| crystal | case | theory | remark | result |
|---|---|---|---|---|
| amorphous In-Ga-Zn oxide (In:Ga:Zn = 1:3:2) | 24 Zn atoms, defect-free, quenched sample 1 | HSE06 on r2SCAN geometries | such values missed their lab check; a learned potential made the glass | mean absolute ⁶⁷Zn quadrupolar coupling constant C_Q over all sites 21.9 MHz; mean absolute ⁶⁷Zn quadrupolar coupling constant C_Q over the 19 sites coordinated by 4 O atoms 22.7 MHz; mean absolute ⁶⁷Zn quadrupolar coupling constant C_Q over the 5 sites coordinated by 5 O atoms 19.0 MHz |
| amorphous InGaZnO_x (In/Ga/Zn molar ratio 4/1/1) | no defects introduced | r2SCAN with semicore states | such values missed their lab check; a learned potential made the glass | mean size of the quadrupole coupling C_Q of ⁶⁷Zn (highest of 4 quenched samples) 31.6 MHz; scatter (1σ) of the mean size of the quadrupole coupling C_Q of ⁶⁷Zn (over 4 quenched samples) 4.4 MHz; mean size of the quadrupole coupling C_Q of ⁷¹Ga (mean over 4 quenched samples) 17.1 MHz; mean size of the quadrupole coupling C_Q of ⁷¹Ga (lowest of 4 quenched samples) 14.9 MHz; mean size of the quadrupole coupling C_Q of ⁷¹Ga (highest of 4 quenched samples) 19.1 MHz; scatter (1σ) of the mean size of the quadrupole coupling C_Q of ⁷¹Ga (over 4 quenched samples) 1.7 MHz |
| underdense amorphous InGaZnO4 of density 5.53 g/cm³ | 24 Zn atoms, sample 6, generated by quenching, no defect introduced | r2SCAN with semicore states | such values missed their lab check; a learned potential made the glass | mean absolute ⁶⁷Zn quadrupolar coupling constant C_Q over all sites 23.5 MHz; mean absolute ⁶⁷Zn quadrupolar coupling constant C_Q over the 20 sites coordinated by 4 O atoms 24.7 MHz; mean absolute ⁶⁷Zn quadrupolar coupling constant C_Q over the 4 sites coordinated by 5 O atoms 17.6 MHz |
| amorphous In-Zn-O with In:Zn = 5:1 | 12 Zn atoms, sample 2, generated by quenching, no defect introduced | r²SCAN | such values missed their lab check; a learned potential made the glass | mean absolute ⁶⁷Zn quadrupolar coupling constant C_Q over all sites 19.1 MHz; mean absolute ⁶⁷Zn quadrupolar coupling constant C_Q over the 8 sites coordinated by 4 O atoms 19.6 MHz; mean absolute ⁶⁷Zn quadrupolar coupling constant C_Q over the 4 sites coordinated by 5 O atoms 18.2 MHz |